First-principles data

## Mn₄MoHf (F4̄3m)
r²SCAN results
mean Bader basin volume (Hf): 14.3 Å³
mean Bader basin volume (Mo): 19.4 Å³
mean Bader basin volume (Mn): 13.9 Å³